Simulation summary

r2SCAN ΔSCF run on diamond cubic Si (Fd-3m), complex formed by an interstitial O atom and a substitutional Te impurity, charge 0, atom: Te with 4 Si at 2.60 to 2.69 Å and 1 O at 3.05 Å, part of the defect (remark: such values missed their lab check, which had only other elements; one k-point can split like atoms by about 0.3 eV) finished: initial-state component of the Te 3d XPS chemical shift, referenced to tellurium substituting for silicon in the +2 charge state = -1.21 eV